Simulation summary

When monoclinic Zr$_5$C$_3$Si$_2$ (C2/m) is calculated with LDA, the DOS near E$_F$ (about ±0.4 eV) is 0.305 states/eV per atom.
When the $\mathrm{Cd_{In}}$ defect (11-fold site) in orthorhombic Ag$_3$In$_4$ (Amm2) (x_Cd = 25%) is calculated with LDA (remark: doubtful), the DOS near E$_F$ (about ±0.4 eV) is 0.270 states/eV per atom.
We ran PBE on orthorhombic Ag$_{11}$CuSn$_4$ (Fmm2) and found that its DOS near E$_F$ (about ±0.4 eV) is 0.279 states/eV per atom.
We ran LDA (VWN) on the $\mathrm{Cu_{Ni}}$ defect in half-Heusler NiMnSb (F-43m) (x_Cu = 25%) and found that its DOS near E$_F$ (about ±0.4 eV) is 0.370 states/eV per atom, its net spin magnetization integrated over the cell is 16.84 μ_B and its maximum local spin moment is 3.650 μ_B.
When the $\mathrm{N_{i}}^{0}$ defect in fcc Au (supercell of 27 atoms) is calculated with PBE (remark: doubtful), the DOS near E$_F$ (about ±0.4 eV) is 0.324 states/eV per atom.
When tetragonal Pb$_4$FeRuTa$_2$O$_{12}$ (I4/mmm) is calculated with r2SCAN, the DOS near E$_F$ (about ±0.4 eV) is 0.119 states/eV per atom, the spin polarization near the Fermi level is -96.12 % and the maximum local spin moment is 3.736 μ_B.
When the $\mathrm{Vac_{S}}^{0}$ defect (next to 3 Cu) in a sheet of CuAl$_2$S$_4$ (supercell of 28 atoms) is calculated with PBEsol, the DOS near E$_F$ (about ±0.4 eV) is 0.270 states/eV per atom.
We ran PBEsol on the $\mathrm{Al_{Sn}}$ defect in A15 Nb$_3$Sn (site fraction 1/8) and found that its DOS near E$_F$ (about ±0.4 eV) is 1.167 states/eV per atom.